Computed values

When VNIF₃ [No. 2] is calculated with rVV10, the volume is 18.6 A^3/atom.
When intermetallic SrPd₂Au₄ [No. 139] is calculated with r²SCAN+SOC, the D(E) averaged from about 0.2 eV below to about 0.2 eV above E_F is 0.343 states/eV per atom.
We ran r²SCAN on the lutetium indium selenide LuInSe₂ [No. 38] and found that its polycrystalline shear modulus in the Voigt-Reuss-Hill approximation is 31.28 GPa, its aggregate Young's modulus Y (VRH) is 78.42 GPa, its ν_VRH is 0.254, its polycrystalline longitudinal sound velocity is 3.472 km/s, its transverse wave speed c_T in a polycrystalline solid is 1.995 km/s and its Debye temperature Θ_D from the average sound velocity is 229.8 K.
We ran PET-OMAD-S (machine-learned potential) on intermetallic BaCaMgAu₂ [No. 119] and found that its volume is 27.2 A^3/atom.
We ran r²SCAN+D3(BJ) on the beryllium zinc cadmium selenide Be₂ZnCdSe₄ [No. 7] and found that its electron band mass is 0.20 m_e.
When SiGeO₄ [No. 1] is calculated with r²SCAN (remark: without LO-TO splitting), the ω_max(Γ) is 1117 cm^-1.
We ran BLYP on Sr₂CoZnO₂Se₂ [No. 156] (remark: not the ground state; doubtful: it includes the strain energy of another functional's geometry) and found that its formation energy is -1.85 eV per atom.
When RhAsSe [Pca21] (on the lattice of RhAsS) is calculated with HSE, the computed VBM–CBM gap is 1.57 eV.
When the barium molybdenum selenide BaMoSe₄ [No. 88] is calculated with SCAN (remark: doubtful: it includes the strain energy of another functional's geometry), the formation energy is -0.94 eV per atom.
When Al₅P₄Sb [No. 82] is calculated with rev-vdW-DF2, the hole effective mass (harmonic mean over directions) is 0.334 m_e.
We ran rSCAN on the calcium platinum boride Ca₂PtB [No. 160] and found that its formation energy is -0.45 eV per atom.
When intermetallic Ti₃Pt₄ [No. 139] (uniaxial [100] strain of +1.6%) is calculated with HSE, the volume is 15.9 A^3/atom.
We ran GFN1-xTB (tight binding) on Al₅P₂As₂Sb [No. 160] (under 3 GPa) and found that its volume is 21.2 A^3/atom.
We ran HSE on intermetallic SrLaPdIn [No. 216] and found that its D(E) averaged from about 0.2 eV below to about 0.2 eV above E_F is 0.618 states/eV per atom and its ⟨v_F⟩ is 4.608 10⁵ m/s.
When MgHgZnSe3 [P3m1] (-2% biaxial strain in the (11-20) plane) is calculated with GGA-PBEsol, the volume is 25.2 A^3/atom.
We ran GGA-PBEsol on the calcium silver phosphide CaAg₂P [No. 8] and found that its lowest zone-centre optic mode frequency (negative when imaginary) is 45.16 cm^-1.